Relaxed structures from a DFT study of Fe on Al's site at the As core of the 90° Shockley partial in AlAs (F-43m)

They can include metastable forms and reference structures, such as a clean host or a free molecule. Learned potentials proposed many of the starting structures, and made any amorphous part.

The defect in the dipole's cell (Al287As288Fe, net moment 5 μB), relaxed in r2SCAN:
576
Lattice="19.6482 -19.728 0.0167 22.0094 19.728 -0.0284 0 0 16.0645" pbc="T T T"
Al 22.733 -16.018 0.011
As 15.681 -13.556 0.011
Al 18.007 -12.733 0.01
As 10.989 -10.268 0.023
As 17.979 -10.268 0.007
Al 20.303 -9.448 0.004
As 20.343 -6.986 0.004
Al 22.664 -6.158 0
Al 29.546 -6.2 0.01
Al 8.613 -6.132 0.017
As 8.522 -3.671 0.017
As 22.796 -3.695 -0.002
As 29.608 -3.737 0.006
Al 3.816 -2.865 0.008
Al 18.212 -2.874 0
As 18.572 -0.429 -0.004
Al 1.107 0.42 0.008
Al 7.933 0.421 0.048
As 35.476 2.835 0.013
As 21.196 2.875 -0.005
Al 23.529 3.713 -0.006
Al 37.798 3.708 -0.013
Al 16.688 3.758 -0.003
As 30.649 6.118 0.042
As 16.752 6.197 0.004
As 23.636 6.173 0
Al 19.051 7.003 -0.001
Al 25.967 6.989 0.007
Al 32.988 6.968 0.005
As 12.155 9.431 -0.015
As 19.067 9.454 0.004
As 26.001 9.454 0.001
Al 14.458 10.225 0.025
Al 21.367 10.284 -0.004
Al 28.328 10.277 0.012
As 21.325 12.744 -0.01
As 28.301 12.745 -0.006
Al 16.716 13.488 -0.006
Al 23.631 13.568 -0.012
As 23.516 16.028 -0.026
Al 18.888 16.829 -0.021
As 3.452 -0.415 0.062
Al 30.631 3.633 0.102
As 14.428 12.666 0.063
Al 31.935 -3.03 0.22
Al 13.987 0.624 0.228
As 32.475 -0.611 0.736
Al 11.63 0.619 1.393
As 34.775 -0.616 1.748
As 12.255 -3.584 1.864
As 28.84 -0.469 1.943
Al 24.362 0.428 1.941
As 10.969 2.944 1.923
As 16.98 -16.843 2.014
Al 19.291 -16.013 2.017
As 19.175 -13.556 2.015
As 26.067 -13.52 1.991
Al 14.477 -12.764 2.02
Al 21.486 -12.733 2.013
As 14.476 -10.28 2.015
As 21.453 -10.274 2.01
As 28.339 -10.27 1.995
Al 16.813 -9.45 2.017
Al 30.655 -9.512 2.006
Al 9.828 -9.406 2.035
Al 23.761 -9.444 2.009
As 30.644 -7.082 2.008
As 16.857 -6.979 2.02
As 23.792 -6.988 2.007
As 9.841 -6.912 2.023
Al 19.197 -6.162 2.014
Al 26.104 -6.179 2.002
Al 12.191 -6.072 1.956
As 5.033 -3.672 2.025
As 19.331 -3.699 2.018
As 26.198 -3.718 1.997
Al 35.15 -3.05 2.011
Al 21.674 -2.862 2.002
Al 28.509 -2.932 2.005
Al 14.695 -2.829 1.986
As 22.01 -0.41 1.991
Al 17.529 0.417 2.025
Al 39.325 0.432 1.969
As 4.229 2.873 1.999
As 17.764 2.872 2.005
As 24.692 2.879 1.996
Al 34.194 3.582 2.022
Al 20.072 3.707 2.007
Al 27.061 3.682 2.006
Al 6.487 3.764 1.963
Al 13.236 3.809 1.976
As 34.148 6.082 2.005
As 13.296 6.239 2.004
As 20.179 6.165 2.008
As 27.14 6.153 2.013
Al 8.714 7.022 1.957
Al 15.607 6.992 2.013
Al 22.489 7 2.008
As 15.614 9.431 2.028
As 29.514 9.448 2.023
As 22.523 9.462 2.006
Al 17.909 10.255 2.013
Al 24.84 10.289 2.008
As 17.87 12.707 2.011
As 24.812 12.755 1.999
Al 20.158 13.548 2
Al 27.132 13.59 2.004
As 20.046 16.007 1.987
Al 22.33 16.85 1.983
As 22.002 19.306 1.983
Al 32.937 -6.303 2.114
Al 7.357 -2.802 2.058
As 15.238 -0.422 2.063
Al 4.641 0.429 2.052
Al 29.486 6.961 2.053
As 7.025 -0.35 2.175
As 31.762 2.781 2.157
As 32.892 -3.869 2.268
Al 31.078 0.404 2.471
As 11.796 -0.397 3.704
Al 11.192 -2.777 3.932
As 38.119 -0.424 3.918
Al 27.703 0.412 3.904
Al 35.733 0.411 3.883
As 20.445 -16.85 4.024
Al 22.743 -16.018 4.026
As 15.677 -13.567 4.023
As 22.631 -13.564 4.021
Al 18.004 -12.741 4.022
Al 24.927 -12.735 4.014
As 10.991 -10.279 4.036
As 17.981 -10.278 4.02
As 24.887 -10.286 4.015
Al 20.303 -9.455 4.018
Al 27.191 -9.487 4.007
Al 13.316 -9.408 4.015
As 20.345 -6.994 4.017
As 27.187 -7.05 4.013
As 13.338 -6.915 3.995
Al 29.505 -6.334 4.019
Al 22.663 -6.161 4.013
Al 15.698 -6.128 4.025
Al 8.684 -6.02 4.034
As 29.488 -3.915 4.005
As 36.287 -3.773 4.042
As 15.8 -3.657 4.035
As 22.788 -3.702 4.01
As 8.713 -3.5 4.037
Al 3.798 -2.874 4.024
Al 18.185 -2.857 4.021
Al 25.11 -2.878 4.003
As 3.456 -0.42 4.019
As 25.396 -0.42 3.98
Al 1.129 0.425 4
Al 14.091 0.409 4.049
Al 20.909 0.423 4.026
As 28.211 2.84 4.037
As 14.325 2.873 3.967
As 21.205 2.876 4.013
As 35.452 2.856 4.01
As 7.57 3.017 3.996
Al 16.627 3.693 4.007
Al 23.538 3.712 4.006
Al 37.793 3.698 3.987
Al 9.867 3.801 3.954
As 16.724 6.147 4.017
As 9.859 6.24 3.96
As 23.648 6.176 4.012
Al 12.157 7.027 4.007
Al 19.028 6.974 4.014
Al 25.978 7.001 4.017
Al 32.99 6.956 4.021
As 19.057 9.429 4.015
As 12.15 9.459 4.014
As 26.022 9.475 4.014
Al 14.467 10.21 4.042
Al 21.357 10.27 4.014
Al 28.353 10.316 4.023
As 21.319 12.729 4.007
As 28.36 12.806 4.008
Al 16.723 13.499 4.028
Al 23.623 13.558 4.005
As 23.505 16.017 3.993
Al 18.882 16.849 3.984
As 18.56 -0.412 4.072
As 30.647 6.107 4.084
As 14.45 12.642 4.082
Al 30.623 3.621 4.155
Al 31.702 -3.046 4.264
Al 8.035 0.621 4.252
As 31.185 -0.626 4.802
Al 10.379 0.617 5.402
As 28.876 -0.619 5.787
As 34.806 -0.486 5.925
Al 39.299 0.42 5.937
As 10.978 2.946 5.939
As 16.958 -16.853 6.026
Al 19.277 -16.024 6.03
As 19.165 -13.565 6.033
As 26.065 -13.52 6.036
Al 14.511 -12.727 6.032
Al 21.478 -12.742 6.031
As 14.492 -10.255 6.02
As 21.445 -10.283 6.029
As 28.34 -10.27 6.017
Al 23.752 -9.455 6.022
Al 30.65 -9.495 6.043
Al 9.829 -9.41 6.043
Al 16.826 -9.442 6.027
As 16.868 -6.978 6.021
As 23.776 -7.002 6.024
As 9.841 -6.915 6.039
Al 19.204 -6.162 6.024
Al 26.089 -6.211 6.025
Al 12.189 -6.072 6.023
As 26.159 -3.759 6.021
As 5.013 -3.7 6.024
As 19.337 -3.702 6.019
As 12.248 -3.58 6.024
Al 28.474 -3.043 6.012
Al 35.126 -2.952 6.033
Al 21.677 -2.866 6.019
Al 7.327 -2.822 6.029
As 22.027 -0.416 6.026
Al 24.353 0.439 6.008
As 4.222 2.881 6.023
As 17.743 2.866 6.02
As 24.678 2.888 6.022
Al 13.266 3.742 5.978
Al 20.062 3.697 6.018
Al 27.035 3.702 6.024
Al 6.49 3.763 6.031
As 13.29 6.187 6.001
As 20.172 6.158 6.023
As 27.132 6.168 6.031
As 34.196 6.156 6.027
Al 8.716 7.017 5.981
Al 15.597 6.972 6.026
Al 22.486 6.991 6.02
As 15.613 9.413 6.045
As 22.519 9.453 6.021
As 29.51 9.461 6.037
Al 17.91 10.238 6.024
Al 24.836 10.278 6.021
As 17.881 12.687 6.022
As 24.803 12.741 6.012
Al 20.16 13.552 6.012
Al 27.122 13.569 6.011
As 20.045 16.016 5.994
Al 22.33 16.857 5.997
As 22.009 19.316 5.973
As 30.641 -7.06 6.051
Al 32.947 -6.3 6.103
Al 14.662 -2.805 6.063
As 6.782 -0.413 6.104
Al 4.494 0.425 6.058
Al 17.381 0.421 6.072
Al 34.273 3.688 6.055
Al 29.476 6.979 6.069
As 32.909 -3.862 6.184
As 14.991 -0.355 6.183
As 31.942 2.826 6.178
Al 32.589 0.44 6.501
As 10.23 -0.411 7.709
Al 10.844 -2.802 7.942
Al 27.95 0.415 7.934
Al 35.954 0.387 7.894
As 20.436 -16.853 8.04
Al 22.733 -16.019 8.044
As 15.679 -13.56 8.044
As 22.633 -13.559 8.039
Al 18.005 -12.735 8.043
Al 24.922 -12.696 8.031
As 17.978 -10.27 8.039
As 24.9 -10.248 8.031
Al 13.324 -9.433 8.033
Al 20.302 -9.449 8.037
Al 27.211 -9.447 8.026
As 13.367 -6.957 8.01
As 20.341 -6.987 8.037
As 27.232 -6.996 8.034
Al 15.718 -6.153 8.033
Al 22.662 -6.159 8.034
Al 8.613 -6.132 8.049
As 36.287 -3.8 8.016
As 8.522 -3.671 8.05
As 15.849 -3.694 8.029
As 22.79 -3.695 8.029
Al 3.816 -2.865 8.041
Al 18.213 -2.873 8.033
Al 25.117 -2.865 8.024
As 18.572 -0.429 8.029
As 25.558 -0.417 7.956
As 38.266 -0.436 7.975
Al 1.106 0.419 8.041
Al 20.897 0.424 8.018
As 35.472 2.826 8.046
As 7.629 2.886 8.013
As 21.195 2.876 8.028
As 28.244 2.859 8.009
As 14.391 3.02 8.017
Al 23.528 3.714 8.029
Al 37.795 3.703 8.02
Al 9.88 3.78 7.954
Al 16.687 3.758 8.03
As 9.854 6.217 7.984
As 16.751 6.197 8.038
As 23.636 6.173 8.033
Al 12.16 6.993 8.011
Al 19.05 7.004 8.033
Al 25.967 6.988 8.04
Al 32.988 6.966 8.039
As 12.155 9.426 8.021
As 19.066 9.454 8.038
As 26.001 9.453 8.034
Al 21.366 10.284 8.029
Al 28.328 10.277 8.045
As 21.324 12.744 8.024
As 28.301 12.745 8.027
Al 16.72 13.481 8.023
Al 23.631 13.568 8.021
As 23.516 16.028 8.008
Al 18.886 16.827 8.006
As 10.989 -10.27 8.056
Al 29.545 -6.207 8.059
As 29.607 -3.742 8.056
As 3.452 -0.415 8.094
Al 7.933 0.421 8.081
Al 30.641 3.623 8.142
As 30.652 6.111 8.074
Al 14.461 10.212 8.052
As 14.437 12.647 8.09
Al 31.94 -3.043 8.267
Al 13.987 0.624 8.26
As 32.469 -0.623 8.784
Al 11.629 0.619 9.428
As 34.774 -0.634 9.783
As 12.256 -3.584 9.897
As 16.978 -16.845 10.046
Al 19.289 -16.015 10.05
As 19.174 -13.557 10.048
As 26.065 -13.521 10.024
Al 21.484 -12.734 10.046
As 14.476 -10.281 10.047
As 21.452 -10.276 10.043
As 28.338 -10.272 10.029
Al 16.813 -9.451 10.05
Al 30.651 -9.51 10.041
Al 23.76 -9.445 10.043
As 30.644 -7.085 10.049
As 23.79 -6.989 10.039
Al 19.197 -6.162 10.047
Al 26.102 -6.178 10.041
Al 12.191 -6.072 9.988
As 26.195 -3.72 10.027
Al 35.126 -3.075 10.037
Al 21.676 -2.862 10.037
Al 14.695 -2.829 10.018
As 28.851 -0.478 9.99
As 22.02 -0.411 10.019
Al 24.377 0.425 9.973
Al 39.32 0.429 10.002
As 4.228 2.872 10.032
As 10.968 2.944 9.956
As 17.764 2.873 10.039
As 24.696 2.877 10.026
Al 20.072 3.708 10.04
Al 27.066 3.678 10.041
Al 6.487 3.763 9.996
Al 13.235 3.809 10.01
As 34.149 6.079 10.037
As 13.295 6.238 10.038
As 20.178 6.165 10.041
As 27.142 6.15 10.043
Al 8.712 7.021 9.99
Al 15.606 6.994 10.047
Al 22.488 7.001 10.041
As 22.522 9.463 10.039
Al 17.906 10.258 10.046
Al 24.839 10.289 10.04
As 17.865 12.71 10.047
As 24.811 12.755 10.032
Al 20.154 13.549 10.033
Al 27.131 13.59 10.037
As 20.039 16.008 10.019
Al 22.324 16.849 10.015
As 21.998 19.305 10.015
Al 14.476 -12.765 10.053
Al 9.828 -9.407 10.068
As 16.857 -6.98 10.053
As 9.842 -6.912 10.055
Al 32.941 -6.307 10.133
As 5.033 -3.672 10.058
As 19.332 -3.699 10.051
Al 28.512 -2.943 10.076
Al 7.357 -2.802 10.09
As 15.237 -0.422 10.096
Al 4.64 0.428 10.085
Al 17.529 0.418 10.058
Al 34.188 3.577 10.057
Al 29.488 6.958 10.085
As 15.612 9.433 10.063
As 29.515 9.446 10.054
As 7.025 -0.35 10.208
As 31.767 2.763 10.192
As 32.889 -3.902 10.285
Al 31.093 0.371 10.56
As 11.797 -0.397 11.738
Al 35.725 0.403 11.919
Al 24.927 -12.734 12.047
As 24.887 -10.286 12.047
Al 27.191 -9.481 12.04
Al 13.317 -9.407 12.047
As 20.346 -6.994 12.049
As 27.193 -7.048 12.044
As 13.339 -6.914 12.027
Al 29.5 -6.277 12.046
Al 22.664 -6.161 12.047
As 29.566 -3.879 12.025
As 22.791 -3.702 12.043
Al 25.117 -2.881 12.039
Al 11.192 -2.777 11.965
As 25.403 -0.423 12.012
As 38.116 -0.425 11.952
Al 1.127 0.424 12.032
Al 27.716 0.406 11.96
As 14.325 2.874 12
As 21.207 2.875 12.044
As 35.45 2.853 12.042
As 7.57 3.017 12.029
Al 16.627 3.695 12.04
Al 23.541 3.709 12.038
Al 37.789 3.695 12.019
Al 9.866 3.802 11.987
As 9.858 6.24 11.993
As 23.649 6.175 12.043
Al 12.156 7.03 12.041
Al 19.027 6.977 12.047
Al 25.98 7 12.048
As 19.054 9.432 12.049
As 12.149 9.46 12.048
As 26.023 9.474 12.045
Al 21.355 10.271 12.047
As 21.316 12.731 12.04
As 28.36 12.805 12.039
Al 23.62 13.558 12.037
As 23.501 16.017 12.024
Al 18.869 16.847 12.016
As 20.444 -16.851 12.056
Al 22.742 -16.018 12.058
As 15.677 -13.568 12.055
As 22.63 -13.564 12.053
Al 18.004 -12.741 12.054
As 10.992 -10.278 12.068
As 17.981 -10.278 12.053
Al 20.304 -9.455 12.051
Al 15.699 -6.127 12.058
Al 8.684 -6.019 12.066
As 36.274 -3.769 12.078
As 15.801 -3.657 12.067
As 8.713 -3.5 12.069
Al 3.795 -2.875 12.056
Al 18.187 -2.857 12.054
As 3.454 -0.421 12.051
As 18.562 -0.412 12.102
Al 14.091 0.41 12.082
Al 20.913 0.422 12.054
As 28.215 2.84 12.069
As 30.649 6.106 12.114
As 16.723 6.15 12.052
Al 32.99 6.957 12.052
Al 14.464 10.22 12.078
Al 28.354 10.316 12.054
As 14.441 12.648 12.118
Al 16.712 13.505 12.062
Al 30.627 3.618 12.186
Fe 31.787 -2.982 12.273
Al 8.034 0.622 12.284
As 31.204 -0.691 12.847
Al 10.379 0.617 13.435
As 28.88 -0.587 13.854
As 28.341 -10.268 14.048
Al 26.094 -6.201 14.05
Al 28.503 -3.014 13.999
As 34.804 -0.477 13.967
Al 24.352 0.436 14.037
Al 39.298 0.419 13.968
As 10.979 2.947 13.972
Al 13.267 3.743 14.011
Al 20.064 3.697 14.048
As 13.29 6.189 14.034
Al 8.716 7.02 14.013
As 24.802 12.741 14.043
Al 20.155 13.554 14.046
Al 27.122 13.569 14.042
As 20.039 16.017 14.026
Al 22.326 16.856 14.029
As 22.008 19.316 14.005
As 16.958 -16.853 14.058
Al 19.277 -16.024 14.062
As 19.166 -13.564 14.065
As 26.066 -13.519 14.068
Al 14.513 -12.724 14.064
Al 21.479 -12.741 14.063
As 14.493 -10.252 14.052
As 21.446 -10.282 14.061
Al 23.754 -9.452 14.053
Al 30.649 -9.48 14.071
Al 9.829 -9.41 14.075
Al 16.827 -9.44 14.059
As 16.869 -6.977 14.053
As 23.781 -6.999 14.056
As 30.639 -7.049 14.071
As 9.842 -6.915 14.071
Al 32.937 -6.266 14.135
Al 19.206 -6.161 14.056
Al 12.189 -6.071 14.055
As 26.183 -3.752 14.052
As 5.012 -3.7 14.055
As 19.339 -3.702 14.052
As 12.249 -3.579 14.056
Al 21.681 -2.867 14.052
Al 35.106 -2.948 14.074
Al 7.327 -2.822 14.061
Al 14.663 -2.805 14.095
As 6.781 -0.413 14.136
As 22.026 -0.417 14.057
Al 4.493 0.425 14.089
Al 17.383 0.421 14.102
As 4.221 2.881 14.055
As 17.744 2.866 14.051
As 24.68 2.886 14.053
Al 27.037 3.703 14.054
Al 34.274 3.695 14.086
Al 6.49 3.764 14.064
As 20.173 6.158 14.054
As 27.132 6.169 14.062
As 34.198 6.162 14.059
Al 15.595 6.979 14.061
Al 22.487 6.99 14.051
Al 29.476 6.981 14.097
As 15.609 9.421 14.082
As 22.519 9.453 14.052
As 29.511 9.462 14.068
Al 17.907 10.243 14.058
Al 24.836 10.277 14.052
As 17.875 12.691 14.056
As 32.9 -3.843 14.225
As 14.992 -0.355 14.216
As 31.944 2.844 14.213
Al 32.569 0.451 14.497
As 10.229 -0.411 15.741
Al 27.922 0.417 15.943
Al 35.96 0.398 15.917
As 13.367 -6.956 16.043
Al 25.124 -2.863 16.047
Al 10.844 -2.802 15.974
As 25.537 -0.413 15.999
As 38.268 -0.434 16.01
Al 20.896 0.424 16.048
As 7.629 2.887 16.045
As 28.237 2.861 16.045
As 14.392 3.02 16.049
Al 9.881 3.782 15.986
As 9.855 6.219 16.015
Al 12.161 6.997 16.042
As 20.436 -16.852 16.072
As 22.634 -13.558 16.071
Al 24.923 -12.694 16.063
As 24.901 -10.247 16.063
Al 13.324 -9.432 16.065
Al 27.212 -9.445 16.055
As 27.234 -6.994 16.062
Al 15.718 -6.153 16.065
As 36.287 -3.794 16.055
As 15.849 -3.693 16.061
